First-principles data

* a shorted capacitor of wurtzite Al0.67Sc0.33N (0001) between Pt(111) electrodes, 8 cation planes thick, ordered alloy with zigzag chains of the rarer cation, fcc Pt strained to fit the film, abrupt single-domain model, polarized from bottom to top, with one added H atom in the layer of cation plane 2 from the bottom, one per 55 Å², neutral cell, planes counted from the interface that the polarization points away from: r²SCAN+rVV10 (remark: not checked against measurements) plane-resolved DOS at E = EF in cation plane no. 1 0.020 per eV per cation, plane-resolved DOS at E = EF in cation plane no. 2 0.0034 per eV per cation, plane-resolved DOS at E = EF in cation plane no. 3 0.00032 per eV per cation, plane-resolved DOS at E = EF in cation plane no. 4 8.9e-05 per eV per cation, plane-resolved DOS at E = EF in cation plane no. 5 0.00029 per eV per cation, plane-resolved DOS at E = EF in cation plane no. 6 0.00066 per eV per cation